1. F-covered anatase TiO2(101) surface with 5.2 nm⁻² terminal and 5.2 nm⁻² bridging F, surface Ti atom (bonded to 5 O, and to O of the adsorbate; 2.6 Å below the adsorbate-free surface's top heavy atom) beside reacted MoO2Cl2 (turned into Cl2FMoO2 (with F from the slab, on F and Ti)), surface coverage 0.86 nm⁻²: HSE06 ΔSCF on r2SCAN+rVV10 geometries (remark: its lab check passed, but had no case like this; other products may be lower; less sure for a transition metal in a compound) Ti 2p3/2 binding energy shift relative to the substrate peak 0.11 eV
2. bare, unpassivated (001) surface of the C54 polymorph of TiSi2, surface Ti atom (bonded to 7 Si, and to N of the adsorbate; 0.1 Å above the adsorbate-free surface's top heavy atom; one of 2 alike) beside intact adsorbed Zr(NMe2)4, surface coverage 0.64 nm⁻²: PBEsol ΔSCF on r2SCAN+rVV10 geometries (remark: its lab check passed, but had no case like this; the thin slab distorts; the surface is metastable, as it has a lower form; a bond of the surface opens) Ti 2p3/2 binding energy shift relative to the substrate peak 0.67 eV